{"formula": "BrCeO4W", "sg": "Pc, #7", "xc": "r²SCAN+U", "mean Bader basin volume (Ce) [Å³]": 17.9, "mean Bader basin volume (W) [Å³]": 10.0, "mean Bader basin volume (O) [Å³]": 14.2, "mean Bader basin volume (Br) [Å³]": 31.0}
{"formula": "C2Sc4Se", "sg": "Cmcm, #63", "xc": "r2SCAN meta-GGA", "mean Bader basin volume (Sc) [Å³]": 11.3, "mean Bader basin volume (C) [Å³]": 19.1, "mean Bader basin volume (Se) [Å³]": 28.6}
{"formula": "As2Cs5Ni", "sg": "Cmcm, #63", "xc": "r²SCAN+rVV10", "mean Bader basin volume (Cs) [Å³]": 41.2, "mean Bader basin volume (Ni) [Å³]": 25.0, "mean Bader basin volume (As) [Å³]": 46.0}
{"formula": "Pb2Te3", "sg": "C2/c", "xc": "r²SCAN+rVV10", "mean Bader basin volume (Pb) [Å³]": 27.8, "mean Bader basin volume (Te) [Å³]": 38.2}